Computed values

When CdPbTe2 [R-3m] is calculated with DFT (PBEsol), the elastic constant C44 is 25.30 GPa, the Poisson's ratio (Hill average) is 0.324, the longitudinal speed of sound in a polycrystal is 3.106 km/s, the transverse speed of sound in a polycrystal is 1.587 km/s and the elastic Debye temperature is 170.1 K. We ran PET-MAD-S 1.6 (machine-learned potential) on ordered Sn0.5Ge0.25Si0.25 [P3m1] and found that its elastic constant C44 is 22.16 GPa, its Poisson's ratio (Hill average) is 0.291, its Vickers hardness (empirical estimate) is 3.846 GPa, its longitudinal speed of sound in a polycrystal is 4.167 km/s, its transverse speed of sound in a polycrystal is 2.261 km/s and its elastic Debye temperature is 246.8 K. We ran DFT (PBEsol) on RbGaGeCl6 [P312] and found that its elastic constant C44 is 6.60 GPa, its highest zone-centre vibration of the computed cell is 270.0 cm⁻¹, its Poisson's ratio (Hill average) is 0.363, its longitudinal speed of sound in a polycrystal is 2.924 km/s, its transverse speed of sound in a polycrystal is 1.354 km/s and its elastic Debye temperature is 146.4 K. We ran MACE-MPA-0+D3(BJ) (machine-learned potential) on Hf3S4Se2 [P3m1] and found that its elastic constant C44 is 8.67 GPa and its Poisson's ratio (Hill average) is 0.238. When Rb2SeCl4Br2 [I4/mmm] is calculated with PET-OMat-S+D3(BJ) (machine-learned potential), the elastic constant C44 is 10.33 GPa, the Poisson's ratio (Hill average) is 0.261, the longitudinal speed of sound in a polycrystal is 2.695 km/s, the transverse speed of sound in a polycrystal is 1.533 km/s and the elastic Debye temperature is 163.7 K. When HfRu2Si2 [I4/mmm] is calculated with MACE-MPA-0 (machine-learned potential), the elastic constant C44 is 39.19 GPa, the Poisson's ratio (Hill average) is 0.349, the longitudinal speed of sound in a polycrystal is 5.612 km/s, the transverse speed of sound in a polycrystal is 2.702 km/s and the elastic Debye temperature is 361.0 K. When ordered K0.5Na1.5S [P-4m2] is calculated with PET-OMat-S (machine-learned potential), the elastic constant C44 is 5.93 GPa, the Poisson's ratio (Hill average) is 0.319, the longitudinal speed of sound in a polycrystal is 4.583 km/s, the transverse speed of sound in a polycrystal is 2.361 km/s and the elastic Debye temperature is 263.9 K. When BaGa2Te4 [P4/nbm] is calculated with DFT-LDA, the elastic constant C44 is 14.88 GPa, the highest zone-centre vibration of the computed cell is 233.2 cm⁻¹, the Poisson's ratio (Hill average) is 0.270, the longitudinal speed of sound in a polycrystal is 2.889 km/s, the transverse speed of sound in a polycrystal is 1.622 km/s and the elastic Debye temperature is 168.5 K.